Computed values

| Formula | Space group | Case | Method | Remark | Result |
|---|---|---|---|---|---|
| the gas-phase reaction MoOCl4 + Si(OCH3)(OSiH3)3 → MoO(OSi(OSiH3)3)Cl3 + CH3Cl | - | second reactant: a molecular model of a methoxy group; surface modeled: silica | ωB97X-D3(BJ) | - | Mo-Cl distance (reacting bond in the first reactant) 2.27 Å; Mo-Cl Mayer bond order (reacting bond in the first reactant) 1.09; Hirshfeld charge on the Mo in the first reactant 0.82 e; C-O distance (reacting bond in the second reactant) 1.42 Å; C-O Mayer bond order (reacting bond in the second reactant) 0.87; Hirshfeld charge on the C in the second reactant -0.02 e |
| bixbyite In$_2$O$_3$ | Ia$\bar{3}$ | $\mathrm{F_{i}}$ | r²SCAN with HSE06 band edges | a lower state may be missing; a further charge may be stable | highest stable charge 0.00 e; lowest stable charge -1 e |
| a-GaZnO (Ga:Zn = 2:1) | - | O atom (bonded to 3 Ga; to 3 Ga and 1 Zn without the defect; 3.31 Å from the defect) at an O vacancy (charge 0; the missing O was bonded to 1 Ga and 2 Zn; nearest metals Zn at 1.3 Å, Ga at 1.8 Å, Zn at 2.8 Å, Ga at 3.0 Å and Zn at 3.1 Å) | r²SCAN | such values missed their lab check; a learned potential made the glass; includes a lasting rearrangement of the glass | quadrupole coupling C_Q of ¹⁷O 3.43 MHz; field-gradient asymmetry η 0.11 |
| dried amorphous SiO2, with strained, exposed Si and 1.4 free OH per nm² | - | surface Si atom (bonded to 4 O, and to N of the adsorbate; 1.5 Å below the adsorbate-free surface's top heavy atom) beside intact adsorbed HNMe2, coverage 0.69 per nm² | r²SCAN ΔSCF on r²SCAN+rVV10 geometries | its lab check passed, but had no case like this; one small patch, and a learned potential made the glass; the surface is metastable, as it has a lower form | core-level Si 2p3/2 binding energy (from the vacuum level of the adsorbate-free surface, calibrated to one measured line) 109.16 eV; core-level Si 2p3/2 binding-energy shift (relative to the substrate's own line) 0.35 eV; initial-state part of the Si 2p3/2 shift (relative to the substrate's own line) 0.63 eV; final-state (screening) part of the Si 2p3/2 shift (relative to the substrate's own line) -0.28 eV |
| diamond cubic Si | - | $\mathrm{N_{Si}}$-$\mathrm{N_{Si}}$ complex, charge 0, D3d symmetry, atom: the other of the defect's two N, with 3 Si as neighbours | r²SCAN | - | single-atom (Einstein) wavenumber (stiffest axis, with all other atoms held) 615 cm-1; single-atom (Einstein) wavenumber (middle axis, with all other atoms held) 614 cm-1; single-atom (Einstein) wavenumber (softest axis, with all other atoms held) 346 cm-1 |
| electron-impact ion-pair formation from gas-phase TeOBr giving TeO⁺ and Br⁻ | - | - | B2GP-PLYP-D3(BJ)//ωB97X-D3(BJ) | not checked against measurements | thermochemical threshold energy at 0 K 7.84 eV |
| HCOOH/RuAl(110), clean surface | - | coverage 1.00 per nm², reacted: split into CHO2 (on Al and Ru) and H (on Ru), 1 C-H bond opened | rev-vdW-DF2 | the same calculation in r2SCAN+rVV10 missed its lab check; other products may be lower | reactive adsorption energy from the gas (negative if exothermic) -1.70 eV |
| gas-phase reaction Sc(SiMe3)Cl2 → ScCl2 + SiMe3 | - | - | PBE0-D3(BJ) | - | Sc-Si distance to the leaving ligand in the reactant 2.715 Å; total Wiberg-Mayer bond order to the leaving ligand 0.81; relaxed force constant of the bond that breaks 92 N/m; Bader charge on the leaving ligand in the reactant -0.42 e; electronic dissociation energy to unrelaxed fragments 216 kJ/mol |